{"compound": "C15 YRh2", "system": "neutral Rh-on-Y antisite defect, rhodium-rich, 24 atoms/cell", "method": "PBEsol", "formation energy [eV]": 0.60}
{"compound": "IrCu", "space_group": "P-6m2", "system": "(11-20) surface, 5.3 Å thick film", "method": "PBEsol", "density of states within about 0.2 eV of the Fermi level [states/eV per atom]": 1.000}
{"compound": "SnGeO4", "space_group": "Cmmm", "system": "(100) surface, 9.7 Å film", "method": "WC", "electron affinity [eV]": 7.33}
{"compound": "SrFe2As2", "space_group": "I4/mmm", "system": "(101) surface, 3.8 Å thick film", "method": "PBE", "remark": "doubtful", "mean distance to the nearest neighbour [Å]": 2.497, "distance between the film's outermost nuclei [Å]": 3.438, "shortest distance between two atoms [Å]": 2.287}
{"compound": "HfZrTiN3", "space_group": "P3m1", "method": "r2SCAN", "density of states within about 0.4 eV of the Fermi level [states/eV per atom]": 0.343}
{"compound": "PbCdTe2", "space_group": "R-3m", "method": "PBEsol", "formation energy [eV/atom]": -0.30}
{"compound": "In3AlN4", "space_group": "Cm", "method": "GFN1-xTB (tight binding)", "volume [Å³/atom]": 16.1}
{"compound": "NiPt", "space_group": "C2/m", "system": "(100) surface, 4.4 Å thick film", "method": "CHGNet 0.3.0 (machine-learned potential)", "surface energy [J/m2]": 1.33}
{"compound": "CoNi2Al3", "space_group": "P4/mmm", "system": "(110) surface, 8.0 Å film", "method": "LDA", "density of states within about 0.2 eV of the Fermi level [states/eV per atom]": 0.651}
{"compound": "MoSeTe", "space_group": "Pnma", "system": "sheet, 3 layers", "method": "HSE06", "electron affinity [eV]": 3.76}
{"compound": "4H-Ag", "space_group": "P63/mmc", "system": "(0001) surface, 7.0 Å film", "method": "PBE", "remark": "doubtful", "density of states within about 0.2 eV of the Fermi level [states/eV per atom]": 0.305}
{"compound": "CsSrCl3", "space_group": "Cmcm", "system": "(110) surface, 8.3 Å thick film", "method": "PBEsol", "surface energy [J/m2]": 0.27}
{"compound": "TaWMo2", "space_group": "Fm-3m", "system": "(110) surface, 4.5 Å thick film", "method": "r²SCAN+rVV10", "remark": "doubtful: it includes the strain energy of another functional's geometry", "surface energy [J/m2]": 3.33}
{"compound": "InSb", "system": "thin film exposing the (110) face, approximately 9 Å thick, with As on the outermost Sb sites", "method": "PBE", "mean distance to the nearest neighbour [Å]": 2.743, "height between the outermost atoms [Å]": 7.139, "distance from a replaced site to the nearest atom of the rest of the film [Å]": 2.687}
{"compound": "Mg2Zn3Te5", "space_group": "Cm", "system": "Bi atom occupying a Zn lattice site (site 3 of 3), 1 out of 9", "method": "r2SCAN", "remark": "doubtful: it includes the strain energy of another functional's geometry", "substitution energy [eV]": 2.43}
{"compound": "FeCoB2", "space_group": "Pmc2_1", "system": "(010) surface, 7.8 Å thick film", "method": "PBEsol", "density of states within about 0.2 eV of the Fermi level [states/eV per atom]": 0.764, "spin polarisation near the Fermi level [%]": -39.37, "largest spin moment on one atom [μB]": 2.068}
{"compound": "WTiSiGe", "space_group": "Pmm2", "system": "neutral Ge-on-W antisite defect, 32-atom supercell, elemental reference states", "method": "AM05", "remark": "doubtful: it includes the strain energy of another functional's geometry", "formation energy [eV]": 0.74}
{"compound": "MgHf2O5", "space_group": "Cmcm", "system": "(001) surface, 15.5 Å thick film", "method": "r2SCAN", "ionization energy [eV]": 5.64}
{"compound": "HfZrN2", "space_group": "P-6m2", "system": "(11-20) surface, 6.3 Å thick film", "method": "PBEsol", "density of states within about 0.2 eV of the Fermi level [states/eV per atom]": 0.584}
{"compound": "Ba2CoWO6", "space_group": "Fm-3m", "method": "PBE", "remark": "doubtful", "density of states within about 0.4 eV of the Fermi level [states/eV per atom]": 0.316, "spin polarisation near the Fermi level [%]": -98.64}
{"compound": "B2 CoAl", "system": "neutral vacancy on the Al sublattice, 32-site supercell", "method": "PBE+U", "density of states within about 0.4 eV of the Fermi level [states/eV per atom]": 0.262}
{"compound": "Hf3S4Se2", "space_group": "Cm", "system": "ultrathin sheet, 2L", "method": "PBE", "remark": "doubtful", "mean electron effective mass [m_e]": 0.39}
{"compound": "HfZrGeSiO8", "space_group": "I-4", "system": "neutral Zr-on-Hf antisite, 48-atom cell, from the pure elements", "method": "MACE-MPA-0+D3(BJ) (machine-learned potential)", "formation energy [eV]": 0.52}
{"compound": "HfZr3O8", "space_group": "Pmm2", "system": "neutral Hf-on-Zr antisite defect (site 2 of 2), 24-atom supercell, elemental reference states", "method": "PBE", "remark": "doubtful: it includes the strain energy of another functional's geometry", "formation energy [eV]": -0.29}
{"compound": "CsKS", "space_group": "F-43m", "method": "HSE06@PBE", "calculated smallest direct gap [eV]": 3.625}
{"compound": "GeSiO4", "space_group": "P2_1", "system": "(001) surface, 7.0 Å thick film", "method": "PBEsol", "surface energy [J/m2]": 1.57}
{"compound": "beta-SbO2", "space_group": "C2/c", "system": "(001) surface, 11.7 Å thick film", "method": "PBEsol", "surface energy [J/m2]": 1.59}
{"compound": "Cs4H4SeS3O16", "space_group": "P1", "method": "PBEsol", "volume [Å³/atom]": 16.5}
{"compound": "FeCrSi2", "space_group": "P21", "system": "(001) surface, 9.0 Å film", "method": "MACE-MPA-0 (machine-learned potential)", "surface energy [J/m2]": 2.57}
{"compound": "In2GaAlO6", "space_group": "P-6m2", "system": "neutral Al-on-In antisite defect, 30-atom supercell, elemental reference states", "method": "revPBE", "remark": "doubtful: it includes the strain energy of another functional's geometry", "formation energy [eV]": -3.56}
{"compound": "bct Sn", "space_group": "I4/mmm", "method": "PBE", "density of states within about 0.4 eV of the Fermi level [states/eV per atom]": 0.549, "Drude plasma energy (mean over directions) [eV]": 10.86, "Drude plasma energy (in the basal plane) [eV]": 10.98, "Drude plasma energy (along c) [eV]": 10.60, "resistivity times mean free path, ρλ (mean over directions) [10⁻¹⁶ Ω m²]": 6.413, "resistivity times mean free path, ρλ (in the basal plane) [10⁻¹⁶ Ω m²]": 6.236}
{"compound": "In2SeS", "space_group": "C2/m", "system": "sheet, 1 layer", "method": "PBE0@PBE", "electron affinity [eV]": 3.10}